At the r²SCAN + Boltzmann transport level, α-tungsten carbide (remark: this method missed its lab check) shows a phonon-limited resistivity at 673 K (along a) of 39.0 μΩ cm, a phonon-limited resistivity at 673 K (along c) of 38.6 μΩ cm and a phonon-limited resistivity at 673 K (averaged over directions) of 38.9 μΩ cm.
According to RPBE + Boltzmann transport, dinickel boride in I4/mcm (remark: the same calculation in r2SCAN missed its lab check) has a phonon-limited resistivity at 673 K (along a) of 28.1 μΩ cm, a phonon-limited resistivity at 673 K (along c) of 18.7 μΩ cm and a phonon-limited resistivity at 673 K (averaged over directions) of 24.1 μΩ cm.